Relaxed structures from a DFT study of Si on Ga's site at the P core of the 90° Shockley partial in GaP (F-43m)

They can include metastable forms and reference structures, such as a clean host or a free molecule. Learned potentials proposed many of the starting structures, and made any amorphous part.

The defect in the dipole's cell (Ga287P288Si, charge +1), relaxed in r2SCAN:
576
Lattice="18.8726 -18.9398 0.0166 21.1277 18.9398 -0.0294 0 0 15.4207" pbc="T T T"
Ga 21.846 -15.379 0.012
P 15.074 -13.008 0.011
P 21.748 -13.015 0.008
Ga 17.309 -12.217 0.011
P 10.56 -9.854 0.022
P 17.28 -9.851 0.008
Ga 19.511 -9.068 0.007
P 19.552 -6.702 0.005
P 26.154 -6.729 0.01
Ga 28.364 -5.991 0.005
Ga 8.266 -5.873 0.017
Ga 15.104 -5.896 0.001
Ga 21.778 -5.914 0.006
P 34.83 -3.646 -0.005
P 8.176 -3.514 0.013
Ga 3.654 -2.754 0.014
Ga 17.501 -2.751 0.001
Ga 24.146 -2.74 0.009
P 17.834 -0.402 0.002
Ga 1.048 0.399 0.015
Ga 7.59 0.39 0.049
P 34.081 2.718 0.004
P 20.334 2.764 -0.001
P 13.813 2.888 -0.007
Ga 16.003 3.608 0.002
Ga 22.571 3.568 -0.002
Ga 36.311 3.57 -0.012
P 22.683 5.926 0.001
P 29.432 5.865 0.036
P 16.073 5.951 0.008
Ga 18.278 6.722 0.001
Ga 24.922 6.706 0.005
Ga 31.679 6.694 0.002
P 11.67 9.046 -0.007
P 18.296 9.075 0.005
P 24.957 9.071 0.001
Ga 13.879 9.805 0.028
Ga 20.505 9.869 -0.003
Ga 27.192 9.868 0.012
P 20.463 12.229 -0.008
P 27.165 12.236 -0.005
Ga 16.051 12.943 -0.005
Ga 22.679 13.021 -0.011
P 22.563 15.381 -0.021
Ga 18.123 16.152 -0.02
P 3.293 -0.4 0.067
Ga 29.42 3.478 0.091
P 13.854 12.154 0.072
Ga 30.665 -2.87 0.199
Ga 13.388 0.588 0.233
P 31.257 -0.587 0.75
Ga 11.163 0.583 1.294
P 33.322 -0.595 1.641
P 11.775 -3.425 1.789
P 10.553 2.829 1.825
P 16.322 -16.167 1.935
Ga 18.542 -15.369 1.939
P 18.428 -13.01 1.936
P 25.04 -12.983 1.914
Ga 13.918 -12.246 1.94
Ga 20.647 -12.226 1.935
P 13.912 -9.861 1.934
P 20.612 -9.864 1.932
P 27.217 -9.864 1.918
Ga 16.158 -9.064 1.938
Ga 22.825 -9.075 1.934
Ga 29.434 -9.14 1.925
P 29.425 -6.794 1.93
P 16.201 -6.691 1.94
P 22.855 -6.714 1.932
P 9.452 -6.627 1.939
Ga 18.447 -5.91 1.935
Ga 25.068 -5.947 1.936
Ga 11.713 -5.81 1.874
P 25.166 -3.581 1.929
P 4.822 -3.528 1.949
P 18.586 -3.545 1.935
Ga 33.735 -2.921 1.926
Ga 27.361 -2.806 1.933
Ga 14.127 -2.694 1.904
Ga 20.834 -2.745 1.921
P 27.708 -0.459 1.877
P 21.142 -0.391 1.909
Ga 23.395 0.417 1.874
Ga 37.75 0.414 1.893
P 4.07 2.763 1.921
P 17.042 2.762 1.929
P 23.697 2.764 1.914
Ga 32.845 3.443 1.933
Ga 25.976 3.522 1.922
Ga 6.24 3.608 1.889
Ga 19.253 3.56 1.931
Ga 12.715 3.668 1.9
P 32.795 5.844 1.921
P 19.36 5.92 1.93
P 26.057 5.895 1.925
P 12.763 5.997 1.927
Ga 8.367 6.733 1.875
Ga 14.979 6.714 1.936
Ga 21.578 6.719 1.929
P 21.613 9.082 1.927
P 28.336 9.068 1.939
Ga 17.187 9.844 1.934
Ga 23.84 9.875 1.927
P 17.147 12.199 1.933
P 23.811 12.24 1.92
Ga 19.346 13.003 1.921
Ga 26.041 13.047 1.925
P 19.228 15.362 1.908
Ga 21.423 16.169 1.905
P 21.1 18.53 1.905
Ga 9.442 -9.021 1.953
Ga 31.626 -6.056 2.036
Ga 7.057 -2.683 1.98
P 14.638 -0.379 1.978
Ga 4.445 0.406 1.979
Ga 16.833 0.399 1.954
Ga 28.311 6.679 1.967
P 14.984 9.058 1.953
P 6.731 -0.328 2.099
P 30.492 2.661 2.071
P 31.561 -3.714 2.157
Ga 29.862 0.377 2.385
P 11.317 -0.347 3.522
Ga 34.301 0.393 3.72
Ga 26.114 -9.121 3.85
P 12.817 -6.628 3.834
P 28.329 -3.767 3.836
Ga 10.759 -2.641 3.769
P 24.393 -0.407 3.825
P 36.59 -0.413 3.759
Ga 1.068 0.404 3.84
Ga 26.596 0.39 3.759
P 34.05 2.741 3.84
P 13.743 2.767 3.816
P 7.281 2.888 3.838
Ga 22.587 3.563 3.847
Ga 36.302 3.557 3.826
Ga 9.478 3.654 3.769
P 9.466 5.995 3.796
Ga 11.669 6.746 3.849
P 24.978 9.089 3.85
P 20.454 12.217 3.849
P 27.221 12.292 3.848
Ga 22.669 13.011 3.845
P 22.548 15.37 3.835
Ga 18.113 16.17 3.823
P 19.647 -16.175 3.865
Ga 21.854 -15.379 3.868
P 15.069 -13.02 3.863
P 21.744 -13.022 3.862
Ga 17.305 -12.227 3.862
Ga 23.948 -12.234 3.856
P 10.561 -9.861 3.874
P 17.279 -9.862 3.861
P 23.907 -9.879 3.858
Ga 19.508 -9.076 3.86
Ga 12.796 -9.02 3.854
P 26.116 -6.777 3.858
P 19.549 -6.712 3.858
Ga 28.332 -6.091 3.863
Ga 15.085 -5.869 3.866
Ga 21.77 -5.918 3.858
Ga 8.339 -5.767 3.873
P 21.896 -3.555 3.852
P 34.824 -3.619 3.873
P 15.188 -3.499 3.873
P 8.359 -3.355 3.875
Ga 3.631 -2.764 3.866
Ga 24.114 -2.762 3.855
Ga 17.479 -2.736 3.862
P 3.294 -0.405 3.862
P 17.83 -0.388 3.915
Ga 13.527 0.388 3.888
Ga 20.08 0.407 3.87
P 27.076 2.715 3.875
P 20.349 2.763 3.853
Ga 15.95 3.545 3.852
P 16.045 5.907 3.862
P 22.696 5.927 3.851
P 29.428 5.863 3.921
Ga 18.256 6.695 3.857
Ga 24.937 6.715 3.852
Ga 31.681 6.684 3.857
P 11.66 9.086 3.855
P 18.283 9.054 3.858
Ga 13.882 9.803 3.885
Ga 20.494 9.856 3.855
Ga 27.219 9.905 3.86
P 13.862 12.143 3.924
Ga 16.045 12.962 3.865
Ga 29.402 3.478 3.99
Ga 30.442 -2.916 4.1
Ga 7.726 0.58 4.098
P 29.877 -0.61 4.648
Ga 9.946 0.576 5.164
P 27.804 -0.606 5.518
P 33.417 -0.463 5.693
Ga 37.726 0.403 5.701
P 10.521 2.824 5.681
Ga 12.721 3.579 5.749
Ga 8.37 6.727 5.739
P 21.112 18.54 5.733
P 16.3 -16.176 5.785
Ga 18.529 -15.38 5.791
P 18.419 -13.019 5.792
P 25.038 -12.983 5.796
Ga 13.95 -12.209 5.791
Ga 20.64 -12.234 5.791
P 20.605 -9.871 5.789
P 27.219 -9.864 5.777
P 13.928 -9.837 5.779
Ga 16.17 -9.057 5.786
Ga 22.817 -9.083 5.783
Ga 29.431 -9.121 5.803
Ga 9.442 -9.025 5.802
P 29.427 -6.779 5.811
P 16.21 -6.692 5.781
P 22.844 -6.725 5.786
P 9.452 -6.631 5.799
Ga 25.057 -5.967 5.784
Ga 18.453 -5.912 5.785
Ga 11.71 -5.813 5.781
P 4.799 -3.554 5.785
P 18.586 -3.552 5.781
P 25.135 -3.612 5.783
P 11.765 -3.423 5.779
Ga 27.339 -2.912 5.759
Ga 33.727 -2.829 5.79
Ga 7.019 -2.697 5.783
Ga 14.089 -2.675 5.824
Ga 20.827 -2.75 5.782
P 21.156 -0.399 5.789
Ga 4.29 0.397 5.821
Ga 16.682 0.405 5.835
Ga 23.381 0.422 5.77
P 4.064 2.766 5.783
P 17.024 2.758 5.784
P 23.682 2.771 5.782
Ga 19.249 3.548 5.778
Ga 32.923 3.55 5.806
Ga 6.243 3.608 5.787
Ga 25.944 3.554 5.778
P 12.749 5.938 5.764
P 19.357 5.912 5.782
P 26.046 5.917 5.788
P 32.844 5.915 5.783
Ga 14.96 6.694 5.79
Ga 21.578 6.709 5.778
Ga 28.298 6.704 5.824
P 14.975 9.045 5.809
P 21.611 9.071 5.779
P 28.332 9.084 5.795
Ga 17.182 9.83 5.784
Ga 23.838 9.86 5.778
P 17.149 12.184 5.782
P 23.803 12.224 5.771
Ga 19.342 13.008 5.773
Ga 26.03 13.028 5.769
P 19.221 15.371 5.757
Ga 21.421 16.176 5.759
Ga 31.633 -6.045 5.865
P 31.598 -3.702 5.946
P 6.478 -0.383 5.856
P 14.389 -0.323 5.943
P 30.686 2.707 5.93
Ga 31.286 0.417 6.23
P 9.794 -0.372 7.372
Ga 10.404 -2.664 7.616
P 24.545 -0.406 7.634
Ga 26.844 0.393 7.581
Ga 34.534 0.376 7.573
Ga 9.493 3.625 7.624
P 19.639 -16.176 7.72
Ga 21.845 -15.38 7.722
P 15.073 -13.009 7.722
P 21.748 -13.016 7.718
Ga 17.307 -12.219 7.722
Ga 23.944 -12.195 7.711
P 10.561 -9.854 7.733
P 17.277 -9.853 7.719
P 23.919 -9.842 7.711
Ga 19.508 -9.07 7.717
Ga 26.134 -9.08 7.702
Ga 12.805 -9.045 7.711
P 12.845 -6.668 7.689
P 19.546 -6.705 7.717
P 26.158 -6.722 7.711
Ga 28.37 -5.965 7.731
Ga 8.266 -5.873 7.727
Ga 15.105 -5.896 7.712
Ga 21.771 -5.916 7.713
P 28.438 -3.596 7.737
P 34.82 -3.645 7.707
P 8.176 -3.514 7.723
P 15.235 -3.536 7.709
P 21.901 -3.549 7.713
Ga 3.653 -2.754 7.723
Ga 17.505 -2.752 7.715
Ga 24.124 -2.75 7.698
P 17.837 -0.403 7.713
P 36.735 -0.42 7.66
Ga 1.047 0.399 7.725
Ga 20.063 0.408 7.696
P 27.113 2.734 7.681
P 34.08 2.717 7.715
P 7.332 2.776 7.694
P 20.337 2.762 7.709
P 13.812 2.889 7.702
Ga 16.003 3.609 7.711
Ga 22.574 3.567 7.706
Ga 36.309 3.568 7.699
P 22.684 5.924 7.711
P 29.433 5.866 7.748
P 9.461 5.968 7.661
P 16.073 5.952 7.717
Ga 11.67 6.714 7.691
Ga 18.277 6.723 7.71
Ga 24.925 6.702 7.719
Ga 31.679 6.695 7.712
P 11.663 9.058 7.705
P 18.295 9.076 7.714
P 24.958 9.068 7.713
Ga 13.874 9.811 7.739
Ga 20.504 9.869 7.706
Ga 27.193 9.868 7.723
P 20.462 12.23 7.701
P 27.166 12.236 7.705
Ga 16.045 12.946 7.706
Ga 22.678 13.021 7.698
P 22.562 15.381 7.687
Ga 18.116 16.151 7.691
P 3.293 -0.4 7.778
Ga 7.59 0.39 7.759
Ga 29.417 3.479 7.803
P 13.847 12.16 7.78
Ga 30.656 -2.887 7.93
Ga 13.388 0.589 7.942
P 31.259 -0.599 8.458
Ga 11.163 0.584 9.004
P 33.323 -0.595 9.355
P 11.775 -3.425 9.499
P 10.553 2.83 9.535
P 16.322 -16.168 9.645
Ga 18.543 -15.369 9.649
P 18.428 -13.01 9.647
P 25.04 -12.982 9.624
Ga 20.647 -12.226 9.644
P 13.912 -9.861 9.645
P 20.613 -9.863 9.642
P 27.217 -9.862 9.626
Ga 16.158 -9.065 9.649
Ga 22.825 -9.074 9.641
Ga 29.434 -9.137 9.646
P 22.856 -6.713 9.639
P 9.452 -6.627 9.65
Ga 18.447 -5.91 9.647
Ga 25.068 -5.947 9.631
Ga 11.713 -5.81 9.585
P 25.167 -3.581 9.628
Ga 27.362 -2.807 9.645
Ga 14.127 -2.694 9.614
Ga 20.834 -2.744 9.642
P 27.703 -0.46 9.58
P 21.146 -0.391 9.62
Ga 23.401 0.414 9.563
Ga 37.751 0.414 9.604
P 4.07 2.763 9.632
P 17.042 2.763 9.638
P 23.698 2.761 9.625
Ga 32.844 3.441 9.644
Ga 25.979 3.515 9.638
Ga 6.24 3.608 9.6
Ga 19.254 3.56 9.638
Ga 12.715 3.669 9.608
P 32.794 5.842 9.631
P 19.36 5.92 9.638
P 26.058 5.889 9.642
P 12.763 5.998 9.635
Ga 8.367 6.734 9.585
Ga 14.979 6.715 9.644
Ga 21.578 6.719 9.638
P 21.613 9.082 9.636
Ga 17.187 9.844 9.643
Ga 23.84 9.874 9.637
P 17.147 12.199 9.641
P 23.811 12.24 9.63
Ga 19.346 13.003 9.631
Ga 26.041 13.047 9.635
P 19.229 15.362 9.616
Ga 21.424 16.169 9.614
P 21.101 18.53 9.616
Ga 13.917 -12.247 9.651
Ga 9.441 -9.022 9.664
P 29.425 -6.79 9.655
P 16.201 -6.692 9.652
P 4.822 -3.528 9.658
P 18.586 -3.545 9.655
Ga 33.743 -2.916 9.65
Ga 7.057 -2.683 9.69
P 14.638 -0.379 9.688
Ga 4.445 0.406 9.689
Ga 16.833 0.399 9.663
Ga 28.311 6.678 9.678
P 14.984 9.059 9.66
P 28.336 9.068 9.651
Ga 31.628 -6.062 9.753
P 6.731 -0.328 9.809
P 30.491 2.652 9.784
P 31.571 -3.72 9.883
Ga 29.855 0.366 10.081
P 11.317 -0.347 11.232
Ga 34.302 0.394 11.428
P 12.817 -6.628 11.545
Ga 24.134 -2.749 11.542
Ga 10.758 -2.64 11.479
P 24.383 -0.4 11.534
P 36.592 -0.412 11.471
Ga 26.584 0.376 11.45
P 34.053 2.741 11.55
P 13.743 2.767 11.524
P 7.281 2.887 11.548
Ga 36.305 3.558 11.536
Ga 9.478 3.652 11.479
P 9.466 5.993 11.506
P 22.549 15.371 11.544
Ga 18.123 16.172 11.535
P 19.648 -16.174 11.575
Ga 21.855 -15.379 11.579
P 15.07 -13.019 11.573
P 21.744 -13.021 11.572
Ga 17.306 -12.225 11.572
Ga 23.948 -12.235 11.566
P 10.561 -9.862 11.585
P 17.281 -9.86 11.572
P 23.907 -9.878 11.566
Ga 19.512 -9.074 11.57
Ga 26.115 -9.13 11.559
Ga 12.796 -9.02 11.565
P 26.114 -6.781 11.56
P 19.554 -6.709 11.57
Ga 28.328 -6.115 11.594
Ga 15.084 -5.869 11.577
Ga 21.777 -5.916 11.565
Ga 8.338 -5.767 11.583
P 28.312 -3.759 11.614
P 21.917 -3.554 11.575
P 34.837 -3.621 11.587
P 15.185 -3.499 11.585
P 8.358 -3.356 11.585
Ga 3.632 -2.764 11.575
Ga 17.476 -2.735 11.575
P 3.295 -0.405 11.573
P 17.829 -0.387 11.624
Ga 1.069 0.404 11.551
Ga 13.527 0.388 11.597
Ga 20.079 0.41 11.576
P 27.081 2.697 11.599
P 20.347 2.765 11.562
Ga 15.95 3.545 11.56
Ga 22.585 3.564 11.554
P 16.045 5.906 11.57
P 22.695 5.927 11.56
P 29.427 5.859 11.632
Ga 11.671 6.739 11.56
Ga 18.256 6.695 11.565
Ga 24.936 6.715 11.563
Ga 31.681 6.682 11.568
P 11.665 9.077 11.566
P 18.284 9.053 11.567
P 24.977 9.089 11.561
Ga 13.887 9.797 11.596
Ga 20.494 9.856 11.564
Ga 27.218 9.905 11.57
P 13.871 12.136 11.635
P 20.455 12.217 11.558
P 27.22 12.292 11.558
Ga 16.052 12.96 11.576
Ga 22.67 13.011 11.555
Ga 29.405 3.473 11.7
Ga 30.464 -2.923 11.823
Ga 7.726 0.579 11.808
P 29.873 -0.632 12.366
Ga 9.946 0.575 12.874
P 27.79 -0.664 13.236
P 33.412 -0.464 13.398
Ga 37.728 0.405 13.411
P 10.521 2.822 13.391
Ga 8.371 6.722 13.449
P 21.114 18.541 13.444
P 16.303 -16.173 13.496
Ga 18.531 -15.377 13.501
P 18.423 -13.014 13.502
P 25.038 -12.984 13.506
Ga 13.951 -12.208 13.501
Ga 20.644 -12.228 13.501
P 20.613 -9.862 13.499
P 27.22 -9.868 13.488
P 13.928 -9.837 13.49
Ga 16.171 -9.056 13.497
Ga 22.829 -9.073 13.493
Ga 29.437 -9.141 13.515
Ga 9.441 -9.026 13.512
P 29.44 -6.796 13.523
P 16.212 -6.691 13.492
P 22.861 -6.704 13.495
P 9.451 -6.632 13.509
Ga 25.087 -5.979 13.495
Ga 18.455 -5.91 13.495
Ga 11.709 -5.813 13.491
P 4.799 -3.554 13.495
P 25.22 -3.578 13.492
P 18.589 -3.55 13.491
P 11.763 -3.423 13.489
Si 27.373 -2.916 13.462
Ga 33.742 -2.828 13.5
Ga 7.019 -2.697 13.494
Ga 14.085 -2.674 13.534
Ga 20.83 -2.746 13.492
P 21.151 -0.395 13.499
Ga 4.29 0.397 13.531
Ga 16.68 0.407 13.545
Ga 23.37 0.429 13.479
P 4.063 2.766 13.494
P 17.022 2.759 13.494
P 23.677 2.774 13.492
Ga 19.247 3.55 13.487
Ga 32.927 3.55 13.516
Ga 6.243 3.607 13.498
Ga 12.722 3.574 13.46
Ga 25.94 3.553 13.488
P 12.751 5.931 13.474
P 19.356 5.913 13.492
P 26.045 5.915 13.498
P 32.844 5.914 13.493
Ga 14.962 6.69 13.5
Ga 21.577 6.709 13.488
Ga 28.297 6.703 13.533
P 14.979 9.04 13.52
P 21.61 9.072 13.489
P 28.331 9.083 13.505
Ga 17.186 9.827 13.495
Ga 23.837 9.862 13.488
P 17.154 12.181 13.493
P 23.803 12.226 13.481
Ga 19.347 13.007 13.484
Ga 26.03 13.028 13.48
P 19.228 15.371 13.468
Ga 21.426 16.177 13.47
Ga 31.647 -6.058 13.578
P 6.478 -0.383 13.567
P 30.689 2.705 13.638
P 31.615 -3.713 13.66
P 14.388 -0.322 13.653
Ga 31.283 0.417 13.948
P 9.794 -0.373 15.083
Ga 10.403 -2.664 15.327
P 24.528 -0.398 15.349
Ga 26.812 0.388 15.33
Ga 34.532 0.377 15.281
Ga 9.493 3.622 15.335
P 19.639 -16.175 15.431
Ga 23.944 -12.196 15.421
P 23.918 -9.842 15.423
Ga 26.135 -9.092 15.415
Ga 12.804 -9.045 15.421
P 12.845 -6.668 15.399
P 28.412 -3.583 15.378
P 15.233 -3.536 15.417
P 21.923 -3.547 15.41
P 36.734 -0.42 15.368
Ga 20.06 0.411 15.408
P 27.113 2.725 15.382
P 7.332 2.774 15.404
P 9.462 5.965 15.372
Ga 11.673 6.704 15.401
